Calculations on an unsupported 8-cation-layer (101) slab cleaved from ferroelectric o-ZrO2 (Pca21) (polarization along c, fluorine substituted for oxygen 2:1 on both surfaces, 3 O replaced per surface per 37 Å² cell) with r2SCAN+rVV10 (remark: not checked against measurements; it may have no barrier to the lower form; only metastable) yield a change from the bulk in the spacing between cation layers 7 and 8 (counted from the polarization's positive face) of 1.1 %.
Calculations on an isolated slab of 10 cation layers cleaved from bulk rutile SnO2 (P42/mnm) along the (001) plane (after adsorption of 1 HF per 23 Å² on each of the two surfaces) with r2SCAN+rVV10 (remark: not checked against measurements; sensitive to the arrangement of H) yield a change from the bulk in the spacing between cation layers 7 and 8 (counted from the face with the higher vacuum level) of -2.2 %, a change from the bulk in the spacing between cation layers 8 and 9 (counted from the face with the higher vacuum level) of 3.7 % and a change from the bulk in the spacing between cation layers 9 and 10 (counted from the face with the higher vacuum level) of -7.0 %.